Computed values

GAM run on Mg2Si (Fm-3m), Ni substituting for Mg, 1 in 16 (remark: doubtful) finished: total magnetization of the cell = 0.296 μB, maximum site-projected spin moment = 0.117 μB
HSE06 run on Ti₃Zn₃N (Fd3̄m) finished: density of states within about 0.4 eV of the Fermi energy = 0.501 states/eV per atom